First-principles data

formula & case & method & remark & Arrhenius activation energy of the gaseous product's desorption step, 250 °C [eV] & log10(k$_{des}$/s⁻¹) of the gaseous product at 250 °C \\
\hline
non-crystalline Al$_2$O$_3$ with 7.2 surface OH groups per square nanometer & reaction OH* + BuNH2 → C4H10N* + H2O (BuNH2 = butylamine), 1.11 nm² surface unit cell, gas-phase pressure of 10 Pa & transition-state theory on optB88-vdW//r2SCAN+rVV10 & not checked against measurements; one patch of a glass that a learned potential made; the slab has a lower form & 0.67 & 10.1 \\